Simulation summary

TiSiC2 [P3m1] was studied in LDA (remark: doubtful), where its directional harmonic mean hole mass ⟨1/mh*⟩⁻¹ equals 1.875 m_0. GeZrO4 [Pmmn] was studied in PBEsol, where its directional harmonic mean hole mass ⟨1/mh*⟩⁻¹ equals 1.668 m_0. Within PBE+D3, Li2CdZnP2 [R3m] (-4.5% uniaxial strain along [1-100], other dimensions held) is found to have a directional harmonic mean hole mass ⟨1/mh*⟩⁻¹ of 0.239 m_0. GaSc3O6 [R3] (ε_biax = +2% in the (0001) plane, all other strains zero) was studied in PBEsol, where its directional harmonic mean hole mass ⟨1/mh*⟩⁻¹ equals 1.199 m_0, its elastic strain energy equals 12.25 meV per atom and its mean biaxial stress (tension positive) equals 9.046 GPa.